Computed values

* gas-phase dissociative ionization e⁻ + BF3(py) → BF3⁺ + pyridine + 2 e⁻, py: pyridine: r2SCAN-D4//ωB97X-D3(BJ) (remark: not checked against measurements) thermodynamic threshold (T = 0 K) 15.85 eV